Calculated properties

Within r2SCAN+rVV10, the removal of one surface atom as SiF4(g) on initially bare Si0.5Ge0.5(100), with buckled dimers (p(2×2)), after adsorbing 6.5 F per nm² (1.23 nm² cell) (remark: not checked against measurements; a rebuilt layer, which a real surface needn't reach; an upper bound; one random arrangement of the alloy) is found to have an E$_{removal}$ (easiest site found, any ligands from the surface) of 1.52 eV.

Within HSE06//r2SCAN+rVV10, the removal of one surface atom as SiI(g) on silicon (100)-(2×1) with a single hydrogen on each dimer atom, after 5.1 H per nm² are replaced by iodine (1.18 nm² slab cell) (remark: not checked against measurements; an upper bound) is found to have an E$_{removal}$ (easiest site found, any ligands from the surface) of 5.80 eV.

The removal of one surface atom as CuI(g) on bare Cu(111) following iodine adsorption, 1.5 × 10¹⁴ cm⁻² I added (0.66 nm² slab cell) was studied in rev-vdW-DF2//r2SCAN+rVV10 (remark: not checked against measurements; an upper bound), where its E$_{removal}$ (easiest site found, any ligands from the surface) equals 4.16 eV.